optB88-vdW//rev-vdW-DF2 predicts that the dissociation of adsorbed H$_{2}$O into OH* and H* on Ru(10-15) bearing 2.2 trimethylenemethane per nm² (1.35 nm² cell, tmm: trimethylenemethane) (remark: the same calculation in rev-vdW-DF2 missed its lab check on clean surfaces' barriers; the layer has a lower arrangement that the search missed; counts from the reactant's rearranged layer; the search may have missed a lower arrangement of the layer; any barrier to entering the layer is left out) has an energy of the transition state relative to the gas-phase reactant of 0.08 eV. r²SCAN+rVV10//rev-vdW-DF2 gives the formation of CH$_{3}$CHI* and H* from CH$_{3}$CH$_{2}$I* on the Mo(110) slab with Cp preadsorbed at a surface density of 2.3 nm⁻² (1.75 nm² surface supercell) (remark: the same calculation in rev-vdW-DF2 missed its lab check on clean surfaces' barriers; any barrier to entering the layer is left out; only an estimate, as no saddle converged; a reactant or product has no intact minimum; further bonds break past the saddle) an energy of the transition state relative to the gas-phase reactant of -1.21 eV.